DFT results

CH$_{2}$C(CH)CH$_{2}$* → CH$_{2}$C(C)CH$_{2}$* + H* on Ru(0001) was studied in RPBE//rev-vdW-DF2 (remark: not checked against measurements), where its ΔE of reaction with adsorbates at infinite separation equals -0.29 eV. CaCu5-type LaCu$_{5}$ (P6/mmm, hexagonal) (r2SCAN structure) was studied in LAK + Boltzmann transport with a constant mean free path (remark: the same calculation in r2SCAN missed its lab check; a component's sign depends on the scattering that is assumed; so anisotropic that a polycrystal's value can lie far from the mean), where its ordinary low-field Hall coefficient R$_{H}$ for B ∥ a at 295 K (negative for electrons) equals -0.677 ×10⁻¹⁰ m³/C, its 295 K low-field ordinary Hall coefficient (B along c, electrons negative, holes positive) equals -7.56 ×10⁻¹⁰ m³/C and its directional mean of the ordinary Hall coefficient for ω$_{cτ}$ ≪ 1 at 295 K (R$_{H}$ < 0 for electrons) equals -2.97 ×10⁻¹⁰ m³/C. An In atom (neighbours O at 2.11, 2.12, 2.15, 2.21, 2.25 and 2.39 Å; nearest metal Zn at 2.93 Å; 5.15 Å from the defect) at an O vacancy (charge +1; the missing O was bonded to 1 In, 1 Ga and 2 Zn; nearest metals Ga at 1.8 Å, Zn at 2.2 Å, Zn at 2.3 Å, In at 2.5 Å and Zn at 3.5 Å) in In-Ga-Zn oxide (amorphous, 2:1:3 metal atomic ratio) was studied in LAK on r²SCAN geometries (remark: not checked against measurements; a learned potential made the glass; the isotropic part lacks core polarization; this form is never the stable one in HSE06), where its Fermi contact term for ¹¹⁵In equals 37.7 MHz, its ¹¹⁵In hyperfine interaction along the principal axis of weakest coupling equals 35.2 MHz, its principal ¹¹⁵In hyperfine coupling constant of intermediate magnitude equals 35.8 MHz and its strongest principal hyperfine coupling to the indium-115 nucleus equals 42.0 MHz. the reaction NbHCp2* → NbH(Cp)* + (Cp)* on Si-terminated NbSi2(10-12) was studied in rev-vdW-DF2 (remark: this method missed its lab check; the barrier may be far too high, as the path may not begin at the reactant's lowest pose; the saddle is mainly another motion than the bond's breaking), where its activation energy (E$_{a}$) relative to the adsorbed reactant state equals 1.23 eV. Within r²SCAN, F on O's site next to a vacancy of O in HfSiO4 (I41/amd) (charge +1) (remark: such values missed their lab check) is found to have an initial-state ΔBE(O 1s) vs. defect-free crystal (single atom at r = 3.3 Å from defect center) of 0.33 eV, an initial-state ΔBE(O 1s) vs. defect-free crystal (single atom at r = 3.6 Å from defect center) of 0.54 eV, an initial-state O 1s ΔBE referenced to the defect-free host (1 atom, distance to defect center 3.7 Å, algebraic minimum over 2 nonequivalent sites at that distance) of 0.32 eV, an O 1s BE shift vs. defect-free bulk in the initial-state approximation (single atom 3.7 Å from the defect centre, higher-valued of 2 environments at this distance) of 0.39 eV and an initial-state ΔBE(O 1s) vs. defect-free crystal (single atom at r = 5.0 Å from defect center) of 0.49 eV. NH* dissociation to H* and N* on the Al-terminated Al$_{3}$Ti(110) surface was studied in optB88-vdW//rev-vdW-DF2 (remark: not checked against measurements), where its ΔE of reaction with adsorbates at infinite separation equals 0.37 eV. aqueous [VOCl2(OH)2]²⁻ (trigonal bipyramidal, doublet) was studied in ωB97M-V/SMD//B3LYP-D4 with no outer waters, where its intrinsic atomic orbital partial charge on vanadium equals 1.30 e, its mean IAO partial charge on the Cl ligands equals -0.70 e, its IAO group charge averaged over the hydroxide ligands equals -0.60 e, its IAO charge on the oxo ligand equals -0.71 e, its partial charge on the most positive H atom from intrinsic atomic orbital analysis equals 0.368 e and its atomic spin population of vanadium equals 1.10. A Ga atom (bonded to 4 O; 3.85 Å from the defect) at an O vacancy (charge 0; the missing O was bonded to 1 In and 3 Zn; nearest metals Zn at 1.5 Å, Zn at 1.7 Å, In at 1.9 Å, Zn at 2.5 Å and Zn at 3.6 Å) in In-Ga-Zn oxide (amorphous, 1:1:4 metal atomic ratio) was studied in r²SCAN (remark: such values missed their lab check; a learned potential made the glass), where its nuclear quadrupole coupling constant C_Q of ⁷¹Ga equals -16.2 MHz and its EFG tensor asymmetry equals 0.74.